crystal; space group; system; theory; remark; initial-state Hf 4f core-level binding-energy shift relative to the perfect crystal (single atom 2.7 Å from the defect center, lower value of the 2 inequivalent sites at that distance) [eV]; initial-state ΔEB(Hf 4f) w.r.t. perfect crystal (one atom at r = 2.7 Å from defect center, higher-valued of 2 site types at this r) [eV]; initial-state chemical shift of the hafnium 4f binding energy for one atom 3.0 Å from the centre of the defect, referenced to the perfect lattice [eV]
monoclinic hafnium oxide; P2₁/c; yttrium–copper complex (Y_Hf–Cuᵢ), charge state 0; r²SCAN; such values missed their lab check, which had only other elements; -0.06; 0.00; -0.17